Calculated properties

At the r²SCAN shifted to the HSE06 gap level, Ba₂P₂O₇ (P1) shows an onset of direct absorption at 1 per μm of 7.40 eV, a computed onset above band gap of 0.18 eV, an onset of direct absorption at 10 per μm of 7.72 eV, a direct absorption at 589 nm of 0.00 per μm and an efficiency of an ideal solar cell 0.5 μm thick by direct absorption of 0.0 %.

According to r²SCAN+U shifted to the HSE06 gap, FeOF (P41212) has an onset of direct absorption at 1 per μm of 3.68 eV, a computed onset above band gap of 0.13 eV, an onset of direct absorption at 10 per μm of 3.82 eV, a direct absorption at 589 nm of 0.00 per μm and an efficiency of an ideal solar cell 0.5 μm thick by direct absorption of 0.7 %.

At the r²SCAN shifted to the HSE06 gap level, Al₂Si₂O₇ (C2/m) shows an onset of direct absorption at 1 per μm of 7.37 eV, a computed onset above band gap of 0.07 eV, an onset of direct absorption at 10 per μm of 8.66 eV, a direct absorption at 589 nm of 0.00 per μm and an efficiency of an ideal solar cell 0.5 μm thick by direct absorption of 0.0 %.

At the r²SCAN+U shifted to the HSE06 gap level, NiGa2VO6 (C2/c) shows an onset of direct absorption at 1 per μm of 3.20 eV, a computed onset above band gap of 0.05 eV, an onset of direct absorption at 10 per μm of 3.92 eV, a direct absorption at 589 nm of 0.00 per μm and an efficiency of an ideal solar cell 0.5 μm thick by direct absorption of 2.4 %.

At the r²SCAN+rVV10 shifted to the HSE06 gap level, Cs₆AuCl₅ (C2/m) shows an onset of direct absorption at 1 per μm of 4.47 eV, a computed onset above band gap of 0.02 eV, an onset of direct absorption at 10 per μm of 4.57 eV, a direct absorption at 589 nm of 0.00 per μm and an efficiency of an ideal solar cell 0.5 μm thick by direct absorption of 0.0 %.

At the r²SCAN+U+rVV10 shifted to the HSE06 gap level, CsNpVBr₆ (P312) shows an onset of direct absorption at 1 per μm of 4.42 eV, a computed onset above band gap of 0.67 eV, an onset of direct absorption at 10 per μm of 4.99 eV, a direct absorption at 589 nm of 0.00 per μm and an efficiency of an ideal solar cell 0.5 μm thick by direct absorption of 0.0 %.

At the r²SCAN shifted to the HSE06 gap level, Na6BeO4 (P63mc) shows an onset of direct absorption at 1 per μm of 3.69 eV, a computed onset above band gap of 0.05 eV, an onset of direct absorption at 10 per μm of 4.07 eV, a direct absorption at 589 nm of 0.00 per μm and an efficiency of an ideal solar cell 0.5 μm thick by direct absorption of 0.6 %.

According to r²SCAN+rVV10 shifted to the HSE06 gap, Na₂CaNpCl₈ (P2/m) has an onset of direct absorption at 1 per μm of 3.27 eV, a computed onset above band gap of 0.20 eV, an onset of direct absorption at 10 per μm of 4.38 eV, a direct absorption at 589 nm of 0.00 per μm and an efficiency of an ideal solar cell 0.5 μm thick by direct absorption of 2.0 %.

At the r²SCAN shifted to the HSE06 gap level, Na₂Yb₂B₂TeO₁₀ (P2₁/c) shows an onset of direct absorption at 1 per μm of 4.86 eV, a computed onset above band gap of 0.01 eV, an onset of direct absorption at 10 per μm of 5.58 eV, a direct absorption at 589 nm of 0.00 per μm and an efficiency of an ideal solar cell 0.5 μm thick by direct absorption of 0.0 %.

At the r²SCAN shifted to the HSE06 gap level, BaNpO₄(OH)·H₂O (P1̄) shows an onset of direct absorption at 1 per μm of 4.41 eV, a computed onset above band gap of 0.83 eV, an onset of direct absorption at 10 per μm of 4.63 eV, a direct absorption at 589 nm of 0.00 per μm and an efficiency of an ideal solar cell 0.5 μm thick by direct absorption of 0.2 %.

According to r²SCAN+U shifted to the HSE06 gap, Rb₂KCoF₆ (C2/m) has an onset of direct absorption at 1 per μm of 4.29 eV, a computed onset above band gap of 0.10 eV, an onset of direct absorption at 10 per μm of 5.50 eV, a direct absorption at 589 nm of 0.00 per μm and an efficiency of an ideal solar cell 0.5 μm thick by direct absorption of 0.0 %.

According to r²SCAN+U shifted to the HSE06 gap, Tl₂Ni₃F₈ (C2/m) has an onset of direct absorption at 1 per μm of 4.97 eV, a computed onset above band gap of 0.26 eV, an onset of direct absorption at 10 per μm of 5.30 eV, a direct absorption at 589 nm of 0.00 per μm and an efficiency of an ideal solar cell 0.5 μm thick by direct absorption of 0.0 %.

At the r²SCAN+rVV10 shifted to the HSE06 gap level, Sr₂CaPbSe₄ (P2/m) shows an onset of direct absorption at 1 per μm of 3.09 eV, a computed onset above band gap of 0.21 eV, an onset of direct absorption at 10 per μm of 3.63 eV, a direct absorption at 589 nm of 0.00 per μm and an efficiency of an ideal solar cell 0.5 μm thick by direct absorption of 3.6 %.

According to r²SCAN shifted to the HSE06 gap, Ca₄Al₆CrO₁₆ (I4̄) has an onset of direct absorption at 1 per μm of 4.44 eV, a computed onset above band gap of 0.17 eV, an onset of direct absorption at 10 per μm of 4.72 eV, a direct absorption at 589 nm of 0.00 per μm and an efficiency of an ideal solar cell 0.5 μm thick by direct absorption of 0.0 %.

At the r²SCAN shifted to the HSE06 gap level, MgUB2O7 (Pbcm) shows an onset of direct absorption at 1 per μm of 4.52 eV, a computed onset above band gap of 0.15 eV, an onset of direct absorption at 10 per μm of 4.76 eV, a direct absorption at 589 nm of 0.00 per μm and an efficiency of an ideal solar cell 0.5 μm thick by direct absorption of 0.0 %.

According to r²SCAN+rVV10 shifted to the HSE06 gap, RbTl₂ClF₂ (P2₁/m) has an onset of direct absorption at 1 per μm of 4.17 eV, a computed onset above band gap of 0.39 eV, an onset of direct absorption at 10 per μm of 4.22 eV, a direct absorption at 589 nm of 0.00 per μm and an efficiency of an ideal solar cell 0.5 μm thick by direct absorption of 0.0 %.

At the r²SCAN+rVV10 shifted to the HSE06 gap level, Rb₄La₃CeSe₈ (R3̄m) shows an onset of direct absorption at 1 per μm of 4.71 eV, a computed onset above band gap of 1.73 eV, an onset of direct absorption at 10 per μm of 4.87 eV, a direct absorption at 589 nm of 0.00 per μm and an efficiency of an ideal solar cell 0.5 μm thick by direct absorption of 1.1 %.

At the r²SCAN+rVV10 shifted to the HSE06 gap level, FrGdS2 (R-3m) shows an onset of direct absorption at 1 per μm of 3.43 eV, a computed onset above band gap of 0.40 eV, an onset of direct absorption at 10 per μm of 3.61 eV, a direct absorption at 589 nm of 0.00 per μm and an efficiency of an ideal solar cell 0.5 μm thick by direct absorption of 1.8 %.

At the r²SCAN shifted to the HSE06 gap level, Am₂(CO₃)₂(C₂O₄)·2H₂O (Amm2) shows an onset of direct absorption at 1 per μm of 3.44 eV, a computed onset above band gap of 0.09 eV, an onset of direct absorption at 10 per μm of 6.38 eV, a direct absorption at 589 nm of 0.00 per μm and an efficiency of an ideal solar cell 0.5 μm thick by direct absorption of 1.4 %.

According to r²SCAN+rVV10 shifted to the HSE06 gap, C₁₂H₃₈CuN₁₆O₁₂ (P1̄) has an onset of direct absorption at 1 per μm of 3.60 eV, a computed onset above band gap of 0.21 eV, an onset of direct absorption at 10 per μm of 4.70 eV, a direct absorption at 589 nm of 0.00 per μm and an efficiency of an ideal solar cell 0.5 μm thick by direct absorption of 0.8 %.

According to r²SCAN shifted to the HSE06 gap, Sr3(BO3)2 (C2/m) has an onset of direct absorption at 1 per μm of 6.43 eV, a computed onset above band gap of 1.29 eV, an onset of direct absorption at 10 per μm of 7.21 eV, a direct absorption at 589 nm of 0.00 per μm and an efficiency of an ideal solar cell 0.5 μm thick by direct absorption of 0.0 %.

According to r²SCAN shifted to the HSE06 gap, Rb₄CaF₆ (R3̄c) has an onset of direct absorption at 1 per μm of 8.00 eV, a computed onset above band gap of 0.03 eV, an onset of direct absorption at 10 per μm of 9.29 eV, a direct absorption at 589 nm of 0.00 per μm and an efficiency of an ideal solar cell 0.5 μm thick by direct absorption of 0.0 %.

At the r²SCAN+rVV10 shifted to the HSE06 gap level, Cs3NaTh2S6 (C2/m) shows an onset of direct absorption at 1 per μm of 3.87 eV, a computed onset above band gap of 0.18 eV, an onset of direct absorption at 10 per μm of 4.07 eV, a direct absorption at 589 nm of 0.00 per μm and an efficiency of an ideal solar cell 0.5 μm thick by direct absorption of 0.2 %.

According to r²SCAN+U+rVV10 shifted to the HSE06 gap, Mg₃VBr₈ (R3̄m) has an onset of direct absorption at 1 per μm of 5.46 eV, a computed onset above band gap of 1.21 eV, an onset of direct absorption at 10 per μm of 6.15 eV, a direct absorption at 589 nm of 0.00 per μm and an efficiency of an ideal solar cell 0.5 μm thick by direct absorption of 0.0 %.

According to r²SCAN shifted to the HSE06 gap, Na₄AgCl₅ (Immm) has an onset of direct absorption at 1 per μm of 5.45 eV, a computed onset above band gap of 1.20 eV, an onset of direct absorption at 10 per μm of 6.05 eV, a direct absorption at 589 nm of 0.00 per μm and an efficiency of an ideal solar cell 0.5 μm thick by direct absorption of 0.0 %.

At the r²SCAN+rVV10 shifted to the HSE06 gap level, CH₃NH₃F (R3m) shows an onset of direct absorption at 1 per μm of 8.46 eV, a computed onset above band gap of 0.43 eV, an onset of direct absorption at 10 per μm of 9.07 eV, a direct absorption at 589 nm of 0.00 per μm and an efficiency of an ideal solar cell 0.5 μm thick by direct absorption of 0.0 %.

According to r²SCAN+rVV10 shifted to the HSE06 gap, C₂₂H₂₄Cl₄Cu₂N₆S₂ (P1̄) has an onset of direct absorption at 1 per μm of 3.28 eV, a computed onset above band gap of 0.00 eV, an onset of direct absorption at 10 per μm of 4.94 eV, a direct absorption at 589 nm of 0.00 per μm and an efficiency of an ideal solar cell 0.5 μm thick by direct absorption of 1.3 %.

According to r²SCAN+rVV10 shifted to the HSE06 gap, C₁₃H₉Cl₂NO₃S (P1̄) has an onset of direct absorption at 1 per μm of 4.60 eV, a computed onset above band gap of 0.07 eV, an onset of direct absorption at 10 per μm of 4.98 eV, a direct absorption at 589 nm of 0.00 per μm and an efficiency of an ideal solar cell 0.5 μm thick by direct absorption of 0.0 %.

According to r²SCAN shifted to the HSE06 gap, Ca3ZnAl4O10 (Pca21) has an onset of direct absorption at 1 per μm of 5.54 eV, a computed onset above band gap of 0.16 eV, an onset of direct absorption at 10 per μm of 6.83 eV, a direct absorption at 589 nm of 0.00 per μm and an efficiency of an ideal solar cell 0.5 μm thick by direct absorption of 0.0 %.

According to r²SCAN shifted to the HSE06 gap, NiAlIO6 (P42nm) has an onset of direct absorption at 1 per μm of 3.58 eV, a computed onset above band gap of 0.54 eV, an onset of direct absorption at 10 per μm of 3.97 eV, a direct absorption at 589 nm of 0.00 per μm and an efficiency of an ideal solar cell 0.5 μm thick by direct absorption of 1.1 %.

According to r²SCAN+U shifted to the HSE06 gap, CoCr(BO₃)₂ (R3̄) has an onset of direct absorption at 1 per μm of 3.73 eV, a computed onset above band gap of 0.17 eV, an onset of direct absorption at 10 per μm of 4.03 eV, a direct absorption at 589 nm of 0.00 per μm and an efficiency of an ideal solar cell 0.5 μm thick by direct absorption of 0.5 %.

According to r²SCAN+U shifted to the HSE06 gap, Zn3Mn3(AsO4)4 (P21/c) has an onset of direct absorption at 1 per μm of 4.08 eV, a computed onset above band gap of 0.89 eV, an onset of direct absorption at 10 per μm of 5.40 eV, a direct absorption at 589 nm of 0.00 per μm and an efficiency of an ideal solar cell 0.5 μm thick by direct absorption of 0.5 %.